{"formula": "reaction Ni(tmeda)Cl2* → Ni(CH3N(CH2)CH2CH2N(CH3)CH3)Cl2* + H* on Ni/Si-terminated NiSi(111) precovered with 2.6 N(CH3)2 per nm²", "case": "1.54 nm² cell, tmeda: tetramethylethylenediamine", "xc": "r2SCAN+rVV10//rev-vdW-DF2", "remark": "the same calculation in rev-vdW-DF2 missed its lab check on clean surfaces' barriers; the barrier may be too low, as DFT didn't follow the whole path; may be bound too weakly, as this method favours another spin; it binds differently on the clean surface", "change in apparent activation energy relative to the clean surface, both measured from the gas phase [eV]": 1.08}
{"formula": "RhF6* dissociation to RhF5* + F* on B/Rh(111) with 23.8 B atoms/nm²", "case": "1.01 nm² cell", "xc": "RPBE//rev-vdW-DF2", "remark": "the layer has a lower arrangement that the search missed; the surface itself rearranges; counts from the reactant's rearranged layer; it binds differently on the clean surface; the top lies below the separated reactants or products", "change in apparent activation energy relative to the clean surface, both measured from the gas phase [eV]": -4.32}